Computed values

Ti6GaAlC2 (space group P4/mmm) by MACE-MPA-0 (machine-learned potential) (remark: without LO-TO splitting) -> highest optical phonon frequency at Γ 603 cm-1